Calculated properties

formula & space group & system & functional & remark & result \\
\hline
TlF (thallium fluoride) & Pmmn & (010) surface, 8.9 Å thick film & HSE06 & - & EA 2.09 eV \\
(001) SnLa2SrO6 surface & P21/c & 6.0 Å thick film & r2SCAN+D3(BJ) & - & valence band maximum below the vacuum level 5.50 eV \\
Hf3CoGe2 & Pnma & - & PET-OMat-S (machine-learned potential) & without LO-TO splitting & highest-frequency Γ mode without LO–TO splitting 286 cm⁻¹ \\
RhCu2Se4 & P2/m & P(Se) (next to 2 Cu and 2 Rh), 1 out of 16 & r2SCAN+SOC & doubtful: it includes the strain energy of another functional's geometry & substitution energy E_sub 0.60 eV \\
PtTeSe4 & - & neutral V(Se) (next to 1 Pt and 2 Te) in a sheet, cell size N_atoms = 36 & r2SCAN & - & EA 4.60 eV \\
Zr6MoWN12 & Cm & - & r2SCAN & - & cell volume per atom 12.5 A^3/atom \\
ZrRuI6 & P31m & Y substituting for Zr, 1 in 6 & LDA & - & total magnetization of the cell 1 μB; maximum local spin moment 0.207 μB \\
Ba8Au2P & C2/m & (100) surface, 6.6 Å film & r2SCAN & - & average DOS within approximately ±0.2 eV of the Fermi level 1.350 states/eV per atom \\
(010) PtSbSe surface & Pmn21 & 15.5 Å thick film & HSEsol & doubtful: it includes the strain energy of another functional's geometry & surface energy 1.37 J/m^2 \\
Nb4W3Mo2 & P-3m1 & - & HSE06 & doubtful: it includes the strain energy of another functional's geometry & E_f -0.10 eV per atom \\
W3NbS6Se2 & Imm2 & vanadium-on-W substitution (next to 6 S), 1 out of 6 & GFN1-xTB (tight binding) & doubtful: it relaxed to a cell whose proportions differ from the given one's by over 8% & average DOS within approximately ±0.4 eV of the Fermi level 0.535 states/eV per atom \\
Sn2MoHfSe8 & C2/m & - & r2SCAN & not the ground state & calculated band gap Eg 0.00 eV \\